HSE06 ΔSCF on r²SCAN+rVV10 geometries predicts that an F atom (in F3Si; bonded to Si, and to Al of the surface) of reacted SiF4 (split into F3Si (on Al, F and O) and F (on Al)) on amorphous Al2O3 with a surface fluorine density of 7.2 nm⁻² (surface concentration Γ = 0.90 nm⁻²) (remark: its lab check passed, but had no case like this; one small patch, and a learned potential made the glass; the surface is metastable, as it has a lower form; other products may be lower) has a F 1s binding energy (referenced to the vacuum level of the adsorbate-free surface, calibrated to one measured line) of 693.48 eV.
PBEsol ΔSCF on r²SCAN+rVV10 geometries gives an F atom (bonded to W; accepting an H bond from O; one of 4 alike) of intact adsorbed WOF4 on α-cristobalite SiO2(101) with 4.9 Q³ silanols/nm² (surface concentration Γ = 0.61 nm⁻²) (remark: its lab check passed, but had no case like this) a F 1s binding energy (referenced to the vacuum level of the adsorbate-free surface, calibrated to one measured line) of 691.88 eV.